Calculated properties

r2SCAN predicts that La₈Bi₂As₃PTe₂ [No. 12] has an average bond length from As to its 6 closest atoms of 3.095 Å and an average bond length from P to its 6 closest atoms of 3.054 Å.
r2SCAN gives Tl₃SbAs₂Te₆ [No. 12] an average bond length from As to its 6 closest atoms of 2.938 Å and an average bond length from Sb to its 6 closest atoms of 3.077 Å.
r2SCAN gives Bi₂Sb₂As₃P [No. 8] an average bond length from As to its 6 closest atoms of 3.043 Å and an average bond length from P to its 6 closest atoms of 3.031 Å.